DFT results

Task: estimate the PET-OMat-S (machine-learned potential) result for CrTi2NbN4 [I-4m2].
Answer: E_form -1.21 eV atom⁻¹

Q: What does DFT-LDA give for C₁₈H₁₀Cl₂N₂ [P2₁/c] (remark: doubtful: it includes the strain energy of another functional's geometry)?
A: The E_form is -0.07 eV atom⁻¹.